Simulation summary

a Rh$_{5}$Cr(10$\bar{1}$0) slab in P$\bar{6}$2m, no. 189 (film 8.0 angstroms in thickness) was studied in r2SCAN meta-GGA, where its work function equals 4.44 eV.
A neutral Hf interstitial in Hf2Nb2C3 in P-1 (35-atom cell, from the pure elements) was studied in r²SCAN+SOC (remark: doubtful: it includes the strain energy of another functional's geometry), where its defect formation enthalpy ΔH$_{f}$ equals 6.73 eV.
an Ag$_{2}$SiSe$_{3}$(0 1 0) slab in P2$_{1}$/c, no. 14 (film 10.3 angstroms in thickness) was studied in HSE06 hybrid DFT, where its calculated E$_{gap}$ equals 2.47 eV.
Within r²SCAN+D3(BJ)-ATM, Cs3TaO4 in I-42m is found to have an average volume per atom of 27.3 A^3/atom.
The (110) surface of MgZrCo2 in Fm-3m (6.5 Å film) was studied in HSE06 hybrid DFT, where its electronic DOS in a window of about ±0.2 eV centered on the Fermi energy equals 0.635 states/eV per atom.
A $\mathrm{As_{Al}}$ center in 211 MAX phase AlTa$_{2}$C (1 of 8 replaced) was studied in HSE06 hybrid DFT, where its electronic DOS in a window of about ±0.4 eV centered on the Fermi energy equals 0.309 states/eV per atom.
The (11-20) surface of Sr2PdAl in R3m (13.1 Å film) was studied in r2SCAN meta-GGA, where its work function equals 2.84 eV.
Within GGA-PBEsol, a neutral Y interstitial in MgY3N in Pm-3m (40-atom cell, from the pure elements) is found to have a defect formation enthalpy ΔH$_{f}$ of 4.00 eV.
A neutral Ir vacancy in Sc4IrCu2In in R-3m (32-atom cell) was studied in HSE06 hybrid DFT, where its electronic DOS in a window of about ±0.4 eV centered on the Fermi energy equals 0.539 states/eV per atom.
Within r2SCAN meta-GGA, a $\mathrm{Te_{S}}$ center (site 5 of 6) in Zn$_{2}$HgCd$_{3}$S$_{6}$ in P3m1, no. 156 (1 of 18 replaced) is found to have an energy of substitution of 0.48 eV.
Within BEEF-vdW, InSb-IV in Cmcm, no. 63 is found to have an electronic DOS in a window of about ±0.4 eV centered on the Fermi energy of 0.357 states/eV per atom.
Within HSEsol, a two-dimensional (2D) nanosheet of monoclinic copper(II) tetracyanidoborate in C2/m, #12 (1 layer) is found to have an electron affinity (EA) of 6.07 eV.